crystal  symmetry  theory  E_f [eV/atom]
mercury gallium bromide HgGaBr  P3m1  rev-vdW-DF2  -0.46
Ba-Zn-Ni-Ga compound BaZnNiGa  R3m  DFT (LDA)  -0.29